First-principles data

Q: What does HSEsol give for V7Zn (R-3m)?
A: The average DOS within approximately ±0.4 eV of the Fermi level is 0.788 states/eV per atom.

Task: estimate the PBEsol result for a niobium atom occupying a titanium lattice site (NbTi) in Pt7Ti (C2/m, no. 12) (substitution level 1/4).
Answer: average DOS within approximately ±0.4 eV of the Fermi level 0.834 states/eV per atom

Q: What does PBEsol give for Zr4BTe4 (C2/m, no. 12)?
A: The average DOS within approximately ±0.4 eV of the Fermi level is 0.372 states/eV per atom.

Q: What does r2SCAN give for As substituting for S (site 7 of 7) in Ta2W2S7Se (Cm) (1 in 21)?
A: The average DOS within approximately ±0.4 eV of the Fermi level is 0.319 states/eV per atom.

Task: estimate the HSE03 result for a neutral molybdenum monovacancy (VMo) in ordered W0.75Mo0.25 (C2/m, no. 12) (supercell of 32 atoms).
Answer: average DOS within approximately ±0.4 eV of the Fermi level 0.414 states/eV per atom

Task: estimate the r2SCAN+D3(BJ) result for Ge substituting for Pt in 1T-PtSe2 (P-3m1) (1 in 9).
Answer: average DOS within approximately ±0.4 eV of the Fermi level 0.135 states/eV per atom

Task: estimate the PBEsol result for a neutral nitrogen monovacancy (v_N) (next to 5 Mo and 1 V) in Mo5VTi2N4 (Pmm2, no. 25) (supercell of 24 atoms).
Answer: average DOS within approximately ±0.4 eV of the Fermi level 0.603 states/eV per atom

Task: estimate the r2SCAN+SOC result for a lead atom occupying an aluminum lattice site (PbAl) (8-fold site) in Al3Co2Ti (P4/mmm, no. 123) (substitution level 1/12).
Answer: average DOS within approximately ±0.4 eV of the Fermi level 0.618 states/eV per atom

Q: What does HSE06 give for a neutral Rh vacancy in W2Rh3Co3 (P-6m2) (24-atom cell)?
A: The average DOS within approximately ±0.4 eV of the Fermi level is 0.442 states/eV per atom, the spin polarization P close to the Fermi level is 0.83 %, the net spin magnetisation per cell is 12.86 Bohr magnetons and the maximum local spin moment is 1.937 Bohr magnetons.

Task: estimate the r2SCAN result for Ag4Ta (I4/m, no. 87).
Answer: average DOS within approximately ±0.4 eV of the Fermi level 0.661 states/eV per atom, arithmetic mean of the Voigt and Reuss shear moduli 35.62 GPa, VRH-averaged elastic modulus E 98.31 GPa, single-crystal elastic constant C11 171.0 GPa, single-crystal elastic constant C12 110.4 GPa and single-crystal elastic constant C13 125.0 GPa

Task: estimate the PBEsol result for a nickel atom occupying a sulfur lattice site (Ni_S) (site 2 of 3) in V5S8 (C2/m, no. 12) (substitution level 1/16).
Answer: average DOS within approximately ±0.4 eV of the Fermi level 0.717 states/eV per atom, spin polarization P close to the Fermi level 13.25 %, net spin magnetisation per cell 2.535 Bohr magnetons and maximum local spin moment 1.299 Bohr magnetons

Task: estimate the LDA result for a cadmium atom occupying a magnesium lattice site (CdMg) (site 1 of 5) in YMg15 (P-6m2, no. 187) (substitution level 1/45).
Answer: average DOS within approximately ±0.4 eV of the Fermi level 0.428 states/eV per atom

Task: estimate the PBEsol result for a neutral Ni vacancy in Pd2NiZn (P4/mmm) (32-atom cell).
Answer: average DOS within approximately ±0.4 eV of the Fermi level 0.959 states/eV per atom, spin polarization P close to the Fermi level -35.64 %, net spin magnetisation per cell 3.891 Bohr magnetons and maximum local spin moment 0.608 Bohr magnetons

Task: estimate the r2SCAN result for a bromine atom occupying a selenium lattice site (BrSe) (next to 1 Ag and 3 Cr) in ZnAgCr4Se8 (I-4m2, no. 119) (substitution level 1/16).
Answer: average DOS within approximately ±0.4 eV of the Fermi level 0.239 states/eV per atom, spin polarization P close to the Fermi level 53.84 %, net spin magnetisation per cell 23.12 Bohr magnetons and maximum local spin moment 3.057 Bohr magnetons

Task: estimate the BEEF-vdW result for Ni2NdB2C (I4/mmm, no. 139) (remark: doubtful: the cells may be in different spin or electronic states, so their differences needn't come from the stated change).
Answer: average DOS within approximately ±0.4 eV of the Fermi level 0.802 states/eV per atom and spin polarization P close to the Fermi level 54.63 %

Q: What does vdW-DF-cx give for Ni3CuScLa (P3m1, no. 156)?
A: The average DOS within approximately ±0.4 eV of the Fermi level is 0.830 states/eV per atom.

Q: What does LDA give for a silver atom occupying an aluminum lattice site (AgAl) in AlTi2N MAX phase (25% Ag substitution)?
A: The average DOS within approximately ±0.4 eV of the Fermi level is 0.502 states/eV per atom.

Q: What does PBEsol+D3 give for a neutral Al interstitial in Sr2Ga3Al (P-6m2) (24-atom cell)?
A: The average DOS within approximately ±0.4 eV of the Fermi level is 0.454 states/eV per atom.

Task: estimate the r2SCAN result for a gold atom occupying a nickel lattice site (AuNi) in NiPt3Co2 (P4/mmm, no. 123) (25% Au substitution).
Answer: average DOS within approximately ±0.4 eV of the Fermi level 0.876 states/eV per atom, spin polarization P close to the Fermi level -59.55 %, net spin magnetisation per cell 23 Bohr magnetons and maximum local spin moment 2.149 Bohr magnetons

Task: estimate the HSE12s result for Au5Ni13Li2 (P1, no. 1) (dopants close together) (remark: doubtful: the run may have ended in a false, metastable or unconverged electronic or spin state).
Answer: average DOS within approximately ±0.4 eV of the Fermi level 0.236 states/eV per atom, spin polarization P close to the Fermi level -10.19 %, net spin magnetisation per cell 12.59 Bohr magnetons and maximum local spin moment 1.065 Bohr magnetons

Q: What does HSE06 give for a thallium atom occupying an indium lattice site (TlIn) in InNb (I4/mmm, no. 139) (substitution level 1/12) (remark: doubtful: the cells may differ in a second way, such as a distortion that only some of them made, so their differences needn't come from the stated change)?
A: The average DOS within approximately ±0.4 eV of the Fermi level is 0.443 states/eV per atom.

Q: What does SG4 give for AlIrSrBa (Cm, no. 8)?
A: The average DOS within approximately ±0.4 eV of the Fermi level is 0.821 states/eV per atom.

Task: estimate the mBEEF result for Y4SiAs2Se (I-4m2).
Answer: average DOS within approximately ±0.4 eV of the Fermi level 0.134 states/eV per atom

Q: What does OFR2 give for Nb6TaZr (Amm2, no. 38)?
A: The average DOS within approximately ±0.4 eV of the Fermi level is 1.450 states/eV per atom.

Q: What does HSE03 give for a manganese atom occupying a titanium lattice site (MnTi) (site 2 of 3) in Pt3Ti4 (R-3, no. 148) (substitution level 1/16) (remark: doubtful: the cells may be in different spin or electronic states, so their differences needn't come from the stated change)?
A: The average DOS within approximately ±0.4 eV of the Fermi level is 0.537 states/eV per atom.

Q: What does r2SCAN+SOC give for a neutral In vacancy in Mg7In (C2/m) (32-atom cell)?
A: The average DOS within approximately ±0.4 eV of the Fermi level is 0.404 states/eV per atom.

Task: estimate the AM05 result for InAgSe2 (R-3m, no. 166).
Answer: average DOS within approximately ±0.4 eV of the Fermi level 0.346 states/eV per atom

Task: estimate the HSE06 result for a bismuth atom occupying a silver lattice site (BiAg) in AgCo2S4 (I41/amd, no. 141) (substitution level 1/4).
Answer: average DOS within approximately ±0.4 eV of the Fermi level 0.207 states/eV per atom

Q: What does mBEEF give for Te substituting for Se (next to 6 La) in La4YSe5 (I4/mmm) (1 in 25)?
A: The average DOS within approximately ±0.4 eV of the Fermi level is 0.604 states/eV per atom.

Task: estimate the PBEsol result for a neutral nickel-on-iron antisite defect (NiFe) (next to 2 Co and 10 Ni) in Ni6PtCo2Fe3 (Pmm2, no. 25) (supercell of 48 atoms).
Answer: average DOS within approximately ±0.4 eV of the Fermi level 0.885 states/eV per atom, spin polarization P close to the Fermi level -47.34 %, net spin magnetisation per cell 60.06 Bohr magnetons and maximum local spin moment 2.817 Bohr magnetons

Q: What does r2SCAN give for Sb substituting for Pt in B20 PtAl (P213) (1 in 16)?
A: The average DOS within approximately ±0.4 eV of the Fermi level is 0.229 states/eV per atom.

Q: What does r2SCAN give for a neutral nickel-on-phosphorus antisite defect (NiP) (9-fold site) in Ni6ScP4 (P-6m2, no. 187) (supercell of 33 atoms)?
A: The average DOS within approximately ±0.4 eV of the Fermi level is 0.542 states/eV per atom, the spin polarization P close to the Fermi level is -12.73 %, the net spin magnetisation per cell is 1.163 Bohr magnetons and the maximum local spin moment is 0.867 Bohr magnetons.